Calculated properties

Y4ScAu5 [P4/mmm], (110) surface, 4.9 Å film | SevenNet-l3i5 (machine-learned potential) | surface energy 0.68 J/m2
Pd2 Si2 Zr1(010) [Cmc2₁], 22.4 Å film | GGA-PBEsol | surface energy 2.07 J/m2
Ga1 Ni1 Ta1(101̄0) [P6̄2m], 16.3 Å film | GGA-PBEsol | surface energy 2.78 J/m2
Sc3TaNb2C6 [C2/m], (010) surface, 9.5 Å film | GGA-PBEsol | surface energy 3.22 J/m2